Simulation summary

Cr$_{3}$Fe$_{3}$Ge$_{2}$ (chromium iron germanide) (space group R32, no. 155) by MS-B86bl -> electronic density of states near the Fermi level (within about 0.2 eV) 0.821 states/eV per atom, spin polarization near the Fermi level -1.81 %, maximum spin magnetic moment on a single atom 1.909 μB
intermetallic RuIrNi$_{2}$Al$_{4}$ (space group Pmm2, no. 25), (001) biaxial strain, ε = +2.25% by TPSS (remark: doubtful: the k-mesh, or the interpolation on it, may be too coarse) -> electronic density of states near the Fermi level (within about 0.2 eV) 0.425 states/eV per atom
Be2Hg2ZnTe5 (space group I-4m2) by PBEsol -> minimum optical phonon frequency ω$_{min}$ at the Γ point (imaginary modes negative) 17.24 1/cm
Mn4NiC2As (space group P-6m2) by HSE06 -> electronic density of states near the Fermi level (within about 0.2 eV) 0.225 states/eV per atom, spin polarization near the Fermi level 22.10 %, maximum spin magnetic moment on a single atom 3.510 μB